Calculated properties

Compound & Space group & Case & Functional & Maximum dynamically screened moment of a d shell in the paramagnetic state [Bohr magnetons] & Maximum instantaneous local moment of a d shell [Bohr magnetons] & Mass enhancement factor \\
\hline
V4AgAuS8 & Cm & at 3 GPa & PBEsol+DMFT & 0.435 & 1.833 & 1.464 \\